| Crystal | Symmetry | System | Theory | Remark | Result |
|---|---|---|---|---|---|
| ScZn$_{3}$InO$_{6}$ | R3m, no. 160 | Au$_{Zn}$ center (site 3 of 3), 1 of 9 replaced | r2SCAN+D3(BJ) | - | net spin magnetisation per cell 1 Bohr magnetons; maximum site-projected spin moment 0.434 Bohr magnetons |
| TiCoPdGa | F-43m, no. 216 | - | PBEsol | - | average DOS within approximately ±0.4 eV of the Fermi level 0.863 states/eV per atom; spin polarization near E$_{F}$ -6.12 %; maximum site-projected spin moment 0.479 Bohr magnetons |
| Ti$_{3}$Rh$_{2}$In$_{3}$ | P-62m, no. 189 | B$_{i}^{0}$ center, 24 atoms per supercell | r²SCAN | - | greatest distance moved by any host atom 0.352 angstrom |
| La$_{2}$ScAg (110) surface | P4mm, no. 99 | 5.0 Å thick | WC | doubtful: it includes the strain energy of another functional's geometry | E$_{surf}$ 1.03 J/m² |